Calculated properties

Calculations on trigonal Co3Si2O5(OH)4 (P31m) with r2SCAN+U+rVV10 yield a mean Bader charge (Co) of 1.44 e, a mean Bader charge (H) of 0.58 e, a mean Bader charge (Si) of 3.33 e and a mean Bader charge (O) of -1.48 e.

Calculations on triclinic MgW4O12 (P1) with r2SCAN+U yield a mean Bader charge (Mg) of 1.79 e, a mean Bader charge (W) of 3.10 e and a mean Bader charge (O) of -1.18 e.